Computed values

Q: What does r2SCAN+rVV10 give for MnTeBr (space group Pmmn)?
A: The net magnetization is 1.35 μ_B/atom.

Task: estimate the r2SCAN+U result for Na2UNpO6 (space group P21/c).
Answer: net magnetization 0.00 μ_B/atom

Task: estimate the r2SCAN+U+rVV10 result for Rb2InTiCl6 (space group P21/c).
Answer: net magnetization 0.10 μ_B/atom

Q: What does r²SCAN give for W7Mo4Cr (space group P1)?
A: The net magnetization is 0.00 μ_B/atom.

Task: estimate the r²SCAN result for Ni3Pd12Zn (space group P4/mmm).
Answer: net magnetization 0.39 μ_B/atom

Q: What does r2SCAN+rVV10 give for MnPdTe4 (space group C2/m)?
A: The net magnetization is 0.00 μ_B/atom.

Task: estimate the r²SCAN result for Cr2RuRh (space group Pmmn).
Answer: net magnetization 0.00 μ_B/atom

Task: estimate the r²SCAN result for ScFe4Ge2 (space group P42/mnm).
Answer: net magnetization 0.00 μ_B/atom